First-principles data

Te-site-doped 2H-MoTe<sub>2</sub> (P63/mmc) with an atomic ratio Se/(Te + Se) of 1% (2.6×10²⁰ cm⁻³) (layered bulk, q = 0 dopants in a periodic supercell, cell fixed at the host r2SCAN+rVV10 lattice, dopant site 3m) was studied in r²SCAN+rVV10 (remark: not checked against measurements), where its mean Se nearest-neighbour bond length equals 2.546 Å, its distance of Se from the ideal lattice position equals 0.22 Å and its average nearest-neighbor distance of the replaced atom in the undoped crystal equals 2.722 Å.

Within DFT (r2SCAN), aluminum-site tin in Ta<sub>2</sub>AlC (space group P6<sub>3</sub>/mmc) is found to have a μ(Sn) of 0 μB, a relaxation volume of 4.8 Å^3, a minimum Sn-Ta distance of 2.87 Å and a minimum Sn-Al distance of 3.15 Å.

Within DFT (r2SCAN), migration of the iron interstitial in Ti<sub>2</sub>N (space group P4<sub>2</sub>/mnm) is found to have a m_Fe at the TS of 0.86 μB, a relaxation volume ΔV<sub>rel</sub> at the transition state of 9.9 Å^3, a shortest Fe–Ti separation in the transition-state geometry of 2.07 Å and a shortest Fe–N separation in the transition-state geometry of 2.18 Å.

Within PBEsol on HSE06 geometries, Ga on Al's site next to Zn on Al's site in wurtzite AlN (space group P63mc) (charge 0, spin 1/2, about Cs symmetry, nucleus: N with 4 Al at 1.89 to 1.90 Å, 2.92 Å from the atom with the most spin, mean of 2 alike) is found to have an isotropic ¹⁴N hfcc of 1.56 MHz, a nitrogen-14 anisotropic hyperfine parameter (A∥ − a)/2 of 2.45 MHz, a quadrupolar coupling constant C<sub>Q</sub> for nitrogen-14 of 0.26 MHz and a net spin within the atom's Voronoi cell of 0.046 electrons.